Computed values

Crystal, Symmetry, System, Method, Remark, Result
Ag3 O4 Sb1, "P-43n, #218", +2% strain applied along the [110] axis, HSE12, -, elastic strain energy 0.558 meV/atom; stress along the uniaxial loading direction (positive for tension) 0.521 GPa
Al1 As4 Ga5 P2, "R3, #146", -, GAM, -, lowest optical-branch frequency at the BZ center (negative for an imaginary mode) 70.44 1/cm
Au1 Ba1 Bi1 Sr1, "F-43m, #216", -, TM, -, theoretical bandgap 0.41 eV
Cd3 Se1 Te3 Zn1, "Cm, #8", -, DFT-PBEsol, -, reciprocal of the direction-averaged inverse hole effective mass 0.136 m0; GH 16.27 GPa; polycrystalline Young's modulus (Hill) 43.57 GPa; isotropic Poisson ratio (VRH) 0.339; polycrystalline longitudinal elastic wave velocity vl 3.396 km s⁻¹
TiAl2, Cmmm, "-3% biaxial strain in the (100) plane, other dimensions held", DFT-HSE06, without LO-TO splitting, highest optical phonon frequency at Γ 396 1/cm
ordered Ge0.5Si0.5O2, "C222_1, #20", -, HSE06+BSE, -, lowest direct exciton binding energy 1.354 eV; refractive index at λ = 589 nm from the Bethe–Salpeter equation 1.661
Ag1 Pt2 Ti1, "I4/mmm, #139", -, DFT-r2SCAN, -, in-plane ρλ product 17.38 10⁻¹⁶ Ω m²; ρ0λ along c 9.017 10⁻¹⁶ Ω m²
S1 Se1 Te4 Zr2, "Pm, #6", -, SCAN+rVV10, -, formation enthalpy -0.95 eV/atom